Calculated properties

## rearranged form of amorphous HfO2 with F, then modified (O replaced by 2 F: 5.0 per nm²), recoil ejection of HfF5 from the surface, kick along the outward normal to the group HfF5 as a whole with ligands that it shared with its neighbours, which has 2 Hf-F and 4 F-Hf bonds to the surface and whose Hf lies 1.82 Å below the highest atom, 1.19 nm² cell at 0 K, one trajectory after a recoil of 7.741 eV, the departing fragment being the kicked atoms with any ligands that hung on them, less any that have broken away
r2SCAN molecular dynamics results
remark: may be off, as the trajectory didn't conserve energy well; a learned potential made the glass
force opposing the fragment's departure at 401.03 fs: -0.12 eV/Å
force opposing the fragment's departure at 458.03 fs: 0.01 eV/Å
force opposing the fragment's departure at 542.03 fs: -0.08 eV/Å